Simulation summary

* schreibersite (triiron phosphide): revPBE lattice constant a 9.113 Å, lattice constant c 4.403 Å [measured: a = 9.108 Å (tetragonal)]
* cubic antiperovskite MgNi$_3$C: HSEsol spin moment of Ni 0.25 μB